DFT results

TeMoO6 in P4mm
functional: GGA-PBE
lowest Γ-point phonon frequency excluding acoustic modes (imaginary reported as negative): -107.0 cm⁻¹

LaScS3 in Pnma, (010) biaxial strain, ε∥ = -2.25%, ε⊥ = 0
functional: PET-MAD-S 1.6 (machine-learned potential)
energy difference ΔE with respect to the unstrained lattice: 13.45 meV per atom
average in-plane stress (σxx + σyy)/2 (tensile > 0): -4.356 GPa